DFT results

Within mTASK, a neutral Cu-on-Sb antisite in rhombohedral Cs4CuRbSb2 in R-3m, #166 (32-atom cell) is found to have a total spin moment m_s of the cell of 0.000 μ_B and a max. atomic spin moment m_s of 0.000 μ_B.
Within PBEsol, Mn on the Ge site (6-fold site) in tetragonal Ge3N4 in I4_1/amd, #141 (1 in 12) is found to have a total spin moment m_s of the cell of 3 μ_B and a max. atomic spin moment m_s of 2.485 μ_B.
Within HSE06+D3(BJ), Br on the Se site (site 4 of 4) in trigonal S2Se4Zr3 in P3m1, #156 (1 in 16) (remark: doubtful) is found to have a total spin moment m_s of the cell of 0.500 μ_B and a max. atomic spin moment m_s of 0.071 μ_B.
Sb substituting for Mg (site 1 of 3) in Mg3MoO6 in R3 (1 in 21) was studied in PBEsol (remark: doubtful: the cell isn't fully relaxed), where its total spin moment m_s of the cell equals 1 μ_B and its max. atomic spin moment m_s equals 0.093 μ_B.
Within PBEsol, Ba3Mn3Zn3Se8S in C2/m (close pair) (remark: not the ground state) is found to have a total spin moment m_s of the cell of 30 μ_B, a max. atomic spin moment m_s of 4.430 μ_B and a pairwise interaction energy ΔE_int (positive = repulsive) of -0.013 eV.
Within r2SCAN, Rh on the Mg site in cubic GeMg2 (3.12% Rh) (remark: doubtful: the moment doesn't fit the electron count, so bands are partly filled on this k-mesh) is found to have a total spin moment m_s of the cell of 1.889 μ_B and a max. atomic spin moment m_s of 0.869 μ_B.
A neutral vacant Cu site in a sheet of Cl6Cu2Sn (36-atom cell) was studied in PBEsol, where its total spin moment m_s of the cell equals 1 μ_B and its max. atomic spin moment m_s equals 0.183 μ_B.
Within PBEsol, a neutral vacant Si site in monoclinic GdOSi in C2/m, #12 (24-atom cell) (remark: doubtful) is found to have a total spin moment m_s of the cell of 0.580 μ_B and a max. atomic spin moment m_s of 6.824 μ_B.
Ga on the Mg site in tetragonal MgNi2O4 in I4_1/amd, #141 (1 in 4) was studied in TASK, where its total spin moment m_s of the cell equals 9 μ_B and its max. atomic spin moment m_s equals 1.042 μ_B.
P substituting for O (site 2 of 2) in Pb3O4 in P42/mbc (1 in 16) was studied in mBEEF, where its total spin moment m_s of the cell equals 0.999 μ_B and its max. atomic spin moment m_s equals 0.338 μ_B.
Within HSE06, Sc on the Ti site in pyrochlore Gd2O7Ti2 (1 in 8) is found to have a total spin moment m_s of the cell of 55 μ_B and a max. atomic spin moment m_s of 6.840 μ_B.
Within PBEsol, Sb on the S site in orthorhombic MoSSe3W in Pmm2, #25 (1 in 8) (remark: doubtful) is found to have a total spin moment m_s of the cell of 0.184 μ_B and a max. atomic spin moment m_s of 0.045 μ_B.